Simulation summary

## an O vacancy with added H and Cl near the interface of SiO2 on Si0.75Ge0.25(001) strained to Si, 0.3 Å into the Si0.75Ge0.25 from interface 1
r2SCAN results
remark: one site in one model; this method missed its lab check
length of the Si-H bond, charge 0: 1.506 angstrom
harmonic Si-H stretch wavenumber, charge state 0: 2036 cm⁻¹
anharmonic Si-H stretch vibration wavenumber, q = 0: 1957 cm⁻¹
harmonic Si–deuterium stretch wavenumber, q = 0: 1465 cm⁻¹
Si-D local vibrational mode (LVM) frequency with anharmonic correction, charge state 0: 1423 cm⁻¹